[PBEsol on HSE06 geometries] GaN (gallium nitride), iron-for-gallium substitution (Fe_Ga), charge 0, spin 5/2, about C3v symmetry, nucleus: Ga with 4 N at 1.95 to 1.96 Å, 5.18 Å from the atom with the most spin: ⁶⁹Ga quadrupole coupling constant = 1.73 MHz, atomic spin population (Voronoi partitioning) = 0.000 electrons
[DD-PBE0 on HSE06 geometries] beta-Ga2O3 (C2/m), Co on Ga's site, charge -1, spin 3/2, on the Ga site with 6 O at a mean 2.00 Å, about Cs symmetry, nucleus: Ga with 4 O at 1.81 to 1.87 Å, 3.34 Å from the atom with the most spin, mean of 2 alike: ⁶⁹Ga quadrupole coupling constant = 19.5 MHz, atomic spin population (Voronoi partitioning) = 0.003 electrons